First-principles data

At the ωB97X-D3(BJ) level, gaseous ZnCl2(py)⁻ (doublet, anion of: dichloro(pyridine)zinc) shows a zinc–chlorine distance (centre to ligand) of 2.209 Å, a R_Zn–N of 1.925 Å, a Cl–Zn–Cl angle of 123 deg and a ∠Cl–Zn–N of 118 deg.
According to ωB97M-V//PBE0-D3(BJ), gaseous CH3 has a ground-state multiplicity of 2.
At the HISS level, V_N near the interface of SiO₂ and Si₃N₄, with SiO₂ on top (1.8 Å into the amorphous Si3N4 from interface 1, at a site bonded to 3 Si) (remark: one site in one model; shallow levels aren't counted; the defect moves or rebonds away from this site) shows a thermodynamically stable charge state with EF at the valence band maximum of amorphous Si₃N₄ of 1 e and a stable charge state with the Fermi level at the conduction band minimum of a-Si₃N₄ of -1 e.
According to ωB97M-V//ωB97X-D3(BJ), gaseous Mo(EtCp)(CO)(NO)⁺ (cation of: carbonyl(ethylcyclopentadienyl)(nitrosyl)molybdenum) has a ground-state spin multiplicity (2S + 1) of 2.
At the r²SCAN + T-matrix and Boltzmann transport level, Fe substituting for Al in aluminum arsenide (AlAs) (charge -1, 4 unpaired electrons, no free-carrier scattering, 1e20 defects/cm³) (remark: this method missed its lab check on dopants that give free carriers; the defect's scattering is probably a little low; leaves out scattering by the defect's spin or reorientation) shows a phonon thermal conductivity at 200 K of 67.3 W m-1 K-1, a phonon thermal conductivity at 400 K of 37.3 W m-1 K-1 and a phonon thermal conductivity at 600 K of 26.0 W m-1 K-1.
According to optB88-vdW//r²SCAN+rVV10, the reaction O-H* + MoO2Cl2 → O-MoOCl2(OH)* on hydroxylated monoclinic ZrO₂(1̄11) with 4.5 bridging OH nm⁻² (1.33 nm² cell) (remark: not checked against measurements) has a final-state energy with products adsorbed, relative to reactants at infinite separation of -2.31 eV.
At the rev-vdW-DF2 level, the (111) surface plane of titanium monosilicide (TiSi) (#62) (outer planes as cut: Si/Si/Ti/Si at depths of 0.0/0.3/1.0/1.1 Å, axes: 6.5 × 3.6 × 5.0 Å) (remark: not checked against measurements) shows a γ_surf (at mid-range chemical potentials) of 2.0 J m⁻², a γ_surf (Si-poor limit) of 2.1 J m⁻² and a γ_surf (Si-rich limit) of 1.9 J m⁻².
At the DFT-PBEsol level, the Zr–vacancy pair in ruthenium (Ru) (in the lowest form on its migration path) (remark: a rival form or path lies close; this method missed its lab check) shows an Ω_rel of 2.1 Å^3.
At the ωB97M-V//ωB97X-D3(BJ) level, the gas-phase dissociation GaH(OMe)⁺ → Ga(OMe) + H⁺ (remark: not checked against measurements) shows an energy change on dissociation at 0 K of 7.38 eV.
At the r²SCAN + T-matrix and Boltzmann transport level, Fe on Al's site in wurtzite AlN (P63mc) (charge +1, 4 unpaired electrons, no free-carrier scattering, 1e20 defects/cm³) (remark: this method missed its lab check on dopants that give free carriers; leaves out scattering by the defect's spin or reorientation; sensitive to a small gap between the defect's levels) shows a mean rate of pure mass-difference scattering of phonons by defects at 2 THz of 0.14 ns⁻¹, a mean rate of pure mass-difference scattering of phonons by defects at 3 THz of 0.87 ns⁻¹, a mean rate of pure mass-difference scattering of phonons by defects at 4 THz of 3.7 ns⁻¹, a mean rate of pure mass-difference scattering of phonons by defects at 6 THz of 53 ns⁻¹, a mean rate of pure mass-difference scattering of phonons by defects at 8 THz of 53 ns⁻¹ and a mean rate of pure mass-difference scattering of phonons by defects at 12 THz of 41 ns⁻¹.
At the rev-vdW-DF2 level, atomic O on the Al/Sc-terminated Al3Sc(111) surface (1.1 O atoms/nm², most stable site) shows a height h of O above the top atoms of the bare surface of 0.82 Å, an O–Al NN distance of 1.84 Å, an O–Sc NN distance of 2.04 Å and a Bader effective charge of O of -1.62 e.
At the ωB97X-D3(BJ) level, gaseous TaF2(OH) (name: difluoro(hydroxo)tantalum) shows an E_ZPE of 0.441 eV, an ω_min (harmonic) of 104 cm-1 and a maximum harmonic vibrational wavenumber of 4016 cm-1.